Calculated properties

orthorhombic (oIII, Pca2_1) Hf0.25Zr0.75O2 with 6.25% of its oxygen sites left vacant without charge compensation, cell and ions relaxed to zero stress, single Zr24Hf8O60 SQS cell, single-domain state, 1 along the long axis, 3 along P measured from the fluorite phase; HSE06 (remark: not checked against measurements); elastic stiffness C11: 351 GPa; elastic stiffness C22: 374 GPa; elastic stiffness C33: 346 GPa; elastic stiffness C23: 120 GPa; elastic stiffness C13: 102 GPa; elastic stiffness C12: 139 GPa
one Ru atom on unsupported monolayer h-BN with a di-vacancy defect; RPBE on r2SCAN+rVV10 geometries (remark: the same calculation in r2SCAN+rVV10 missed its lab check); binding energy at the global-minimum site with respect to the free atom, positive if bound: 7.56 eV; most favourable site energy, adatom on the perfect sheet taken as zero: -7.22 eV
hydrolytic Si–C scission aided by NH3(aq) in the Si(OSiH3)3-CH3 cluster representing a low-k SiCOH dielectric, plus 3 explicit H2O, etchant conc. 1 M, proceeding associatively; LC-ωPBE-D3(BJ)/SMD//B3LYP-D4 (remark: this method missed its lab check); Gibbs energy of activation at 25 °C taken as the largest increase from the reactants or any preceding minimum: 175.6 kJ/mol; log10 of the pseudo-first-order Eyring rate constant per bond in s⁻¹ at 25 °C and 1 mol/L etchant: -18.0
layered hexagonal (held flat) GaN with In on 33.3% of the cation sites, clamped to the wurtzite phase's (0001) plane at +1% biaxial strain, one quasi-random Ga32In16N48 cell; r2SCAN+rVV10; effective coordination number around Ga: 3.2; mean bond length around Ga: 1.880 Å; effective coordination number around In: 3.7; mean bond length around In: 2.092 Å; effective coordination number around N: 3.0; mean bond length around N: 1.921 Å
single tantalum solute atom on a substitutional site 3.8 Å below the (100) surface of iridium; rev-vdW-DF2 (remark: the real surface reconstructs, unlike this one); height of Ta relative to the top atomic plane of the clean surface: -3.77 Å; Ta offset from the lattice site: 0.00 Å; shortest d(Ta–Ir): 2.72 Å; net Bader charge of Ta: 1.53 e; greatest distance moved by a host atom: 0.06 Å
bare TiN(100), reaction toluidine → C7H8N* + H* (by C-H scission, with the H going to the surface's N; toluidine = p-toluidine), 1.16 nm² cell; r2SCAN+rVV10; dTS(H–N) of the bond formed in the reaction: 1.25 Å; C–H separation at the saddle point for the bond that breaks: 1.55 Å; lower bound on the imaginary frequency along the reaction coordinate at the transition state: 1232 cm^-1
2H-molybdenum(IV) telluride, Ta_Mo defect; HSE06 (remark: spin-orbit coupling matters here, and is left out; may be too deep; less sure for a partly filled d or f shell; this method missed its lab check); trap level Et − Ev (-/0): 0.19 eV; trap depth Ec − Et (-/0): 1.02 eV
dissociation of adsorbed Nb(CH3)3Cl2 into Nb(CH3)3Cl* and Cl* on Si-terminated NbSi2(10-12); optB88-vdW//rev-vdW-DF2 (remark: the same calculation in rev-vdW-DF2 missed its lab check; the barrier may be too low, as DFT didn't follow the whole path); activation barrier relative to the adsorbed reactant: 0.27 eV; energy of the activated complex relative to the reactant in the gas phase: -1.30 eV
Ta3B4 [Immm], r2SCAN structure, axes a < b < c; r2SCAN; Sharvin conductance per unit area through the (001) plane: 0.612 ×10¹⁵ S/m²; Sharvin conductance per unit area through the (100) plane: 0.804 ×10¹⁵ S/m²; Sharvin conductance per unit area through the (010) plane: 0.714 ×10¹⁵ S/m²; Sharvin conductance per unit area through the (110) plane: 0.723 ×10¹⁵ S/m²; Sharvin conductance per unit area through the (101) plane: 0.797 ×10¹⁵ S/m²; Sharvin conductance per unit area through the (011) plane: 0.710 ×10¹⁵ S/m²
a-In–Ga–Zn–O with cation ratio In:Ga:Zn = 3:1:1, Zn atom (neighbours O at 1.93, 1.94, 1.99 and 2.06 Å; nearest metal In at 2.96 Å; 2.71 Å from the defect) at interstitial H (charge +1; as a hydroxyl; nearest metals Ga at 2.4 Å, Zn at 2.7 Å, Zn at 2.8 Å, Zn at 2.9 Å and Ga at 3.0 Å); LAK ΔSCF on r2SCAN geometries (remark: not checked against measurements; a learned potential made the glass; without the cell's charged background, about 0.2 eV higher per unit of positive charge); ΔBE(Zn 2p) relative to the Zn mean in the defect-free film: 0.29 eV
dissociation of adsorbed Si2H6 into 2 adsorbed SiH3 on the Si-terminated Mo3Si(110) surface; harmonic transition-state theory on optB88-vdW//rev-vdW-DF2 (remark: the same calculation in rev-vdW-DF2 missed its lab check on barriers; an adsorbate has partly split; an earlier saddle may be higher); log10 k_fwd (s⁻¹) at 200 °C: 11.5; log10 k_fwd (s⁻¹) at 300 °C: 11.7; log10 k_fwd (s⁻¹) at 400 °C: 11.9
diamond cubic Si [Fd-3m], S on Si's site next to interstitial Ni, net spin 0 μB at charge 0 and 1 μB at charge -1, in a metastable form at charge 0; HISS (remark: it has rearranged away from the named sites; this method missed its lab check); trap level Et − Ev (-/0): 0.89 eV; trap depth Ec − Et (-/0): 0.54 eV
PtSi (platinum monosilicide) [Pnma, no. 62], Cu_Si defect; RPBE + defect scattering theory (remark: not checked against measurements; the crystal distorts easily, so it may depend on the cell); orientationally averaged specific residual resistivity (dilute limit): 9.27 μΩ cm per at.%
amorphous InGaZnO4 (a-InGaZnO4), In atom (neighbours O at 2.07, 2.11, 2.25, 2.26, 2.27 and 2.29 Å; nearest metal Zn at 3.09 Å; 3.21 Å from the defect) at interstitial H (charge +1; as a hydroxyl; nearest metals Zn at 2.5 Å, In at 2.6 Å, Ga at 3.0 Å, In at 3.0 Å and In at 3.2 Å); LAK ΔSCF on r2SCAN geometries (remark: not checked against measurements; a learned potential made the glass; includes a lasting rearrangement of the glass; without the cell's charged background, about 0.2 eV higher per unit of positive charge); ΔBE(In 3d) relative to the In mean in the defect-free film: 0.02 eV
aqueous cleavage of the Sc-N bond of Sc(OH)2(H2O)-NHSc(OH)2(H2O) (a cluster model of ScN) by H2O2 (keeping its O-O bond), 3 additional explicit waters, etchant concentration 1 mol/L, via initial coordination of the entering group to the metal; ωB97M-V/SMD//B3LYP-D4 (remark: this method missed its lab check; includes the metal's uptake of water; the metal may hold too few waters; forms with a further bridge, which can be much lower, were left out); electronic energy change from the isolated reactants to the product complex: -185.9 kJ/mol
[010] symmetric tilt grain boundary with (103) boundary plane in C11b MoSi2; RPBE (remark: not checked against measurements); excess energy of the grain boundary per unit area: 0.711 J m-2
clean alpha-phase MoO3(010) substrate after CO adsorption, coverage 0.77 per nm², reacted: CO2 (with O from the surface, unbound); HSE06-D3//r2SCAN+rVV10 (remark: other products may be lower); reactive adsorption energy relative to the gas-phase molecule (negative = exothermic): -0.66 eV
hydroxylated α-Al2O3(0001), with 15.3 bridging OH per nm², band of the O-H stretch of weakly hydrogen-bonded OH bonded to two Al (the higher in wavenumber of 2 such; 2 modes per cell) at the reacting site after the step O-H* + MoOCl4 → O-MoOCl3* + HCl, 1.4 nm² cell; r2SCAN+rVV10 (remark: not checked against measurements; the product may have lower forms); integrated IR absorption intensity per cell, polarised along the surface normal: 130 km/mol
(111)-stacked superlattice of perovskite-structured SrTiO3 and LaAlO3, 3 and 1 cation planes in turn, stress-free, space group P1, pseudocubic axes a ≤ b ≤ c, single domain at 0 K and fixed strain; LDA (remark: the same calculation in r2SCAN+rVV10 missed its lab check; a very soft mode makes the permittivity uncertain normal to the layers; the cell is polar, so this may be a frozen ferroelectric's response; omits the quantum motion that keeps real SrTiO3 non-polar); minimum eigenvalue of the total (electronic + ionic) dielectric tensor: 54.9; second-largest principal static dielectric constant: 58.2; static dielectric constant κ along the highest-permittivity principal axis: 72.2
(110) surface of molybdenum with a 2×1 superstructure of oxygen in threefold hollows at half-monolayer coverage, C atom (bonded to 2 H, C and S) of intact adsorbed EtSH, θ = 0.89 nm⁻²; r2SCAN+rVV10 (remark: at best metastable, as a reacted form is lower); r(C-H): 1.09 Å; d(C–C): 1.51 Å; r(C-S): 1.83 Å; vertical distance above the highest heavy atom of the adsorbate-free surface: 2.3 Å
structural model 2 of GeO2 on (001)-oriented Ge, model's 80 Ge atoms bonded to four Ge in the Ge in a stack; PBEsol on HSE06 geometries (remark: atoms' shifts narrowly missed their lab check; one small model of the interface); mean initial-state Ge 2p binding energy shift relative to the average in the Ge interior: -0.01 eV; minimum initial-state ΔBE(Ge 2p) vs. mean line in the Ge interior: -0.22 eV; Ge 2p ΔBE_max (initial state, vs. Ge-interior mean): 0.11 eV
one K atom on substrate-free monolayer 1H-MoS2 with one vacant Mo site; HSE06+rVV10 on r2SCAN+rVV10 geometries (remark: the same calculation in r2SCAN+rVV10 missed its lab check); binding energy at the global-minimum site with respect to the free atom, positive if bound: 3.69 eV; saddle-point energy for permeation relative to the free atom: -1.28 eV; most favourable site energy, adatom on the perfect sheet taken as zero: -1.78 eV; energy of the penetration transition state referenced to the adatom on the pristine sheet: 0.63 eV
fcc nickel, migration of the hydrogen interstitial, path: the lowest for long-range travel; RPBE; activation energy for migration: 0.38 eV
the reaction SiI2* → SiI* + I* on Si-terminated CoSi2(111); harmonic transition-state theory on optB88-vdW//rev-vdW-DF2 (remark: the same calculation in rev-vdW-DF2 missed its lab check on barriers); log10 k_fwd (s⁻¹) at 200 °C: 10.2; log10 k_fwd (s⁻¹) at 300 °C: 10.6; log10 k_fwd (s⁻¹) at 400 °C: 10.9; lg(k_rev/s⁻¹) at 300 °C, site-normalised, unit coverages: 8.7; log10 of the reactive sticking coefficient at 300 °C: 0.0